Calculated properties

| compound | space group | system | method | calculated smallest direct gap [eV] |
|---|---|---|---|---|
| As4Ca3Ga2 | C2/c, #15 | lattice fixed to that of Ca3Ga2P4 | r2SCAN0 | 2.261 |
| O8S2SrZn | P-3m1, #164 | - | RS-DDH | 9.055 |